DFT results

crystal; symmetry; system; method; shortest distance between the two Cu atoms [Å]
Y9Cu2Pd22Au3; P1; far pair; PBEsol; 5.197
Ru10CuRh5Pt4; Cm; middle pair; r2SCAN; 6.802